When a surface Hf atom (bonded to 6 O, and to F of the adsorbate; 2.4 Å below the adsorbate-free surface's top heavy atom) beside reacted HF (split into F (on Hf) and H (on O)) on hydroxyl-terminated monoclinic HfO2 (-111) (terminal OH: 2.3 nm⁻², bridging OH: 2.3 nm⁻², H2O: 2.3 nm⁻²) (at a coverage of 0.76/nm²) is calculated with r²SCAN ΔSCF on r²SCAN+rVV10 geometries (remark: its lab check passed, but had no case like this; other products may be lower; less sure for a transition metal in a compound), the Hf 4f7/2 BE shift from the substrate signal is 0.21 eV, the Hf 4f7/2 CLS in the initial-state approximation, relative to the substrate peak is 0.07 eV and the ΔBE_final(Hf 4f7/2) vs. substrate peak is 0.14 eV.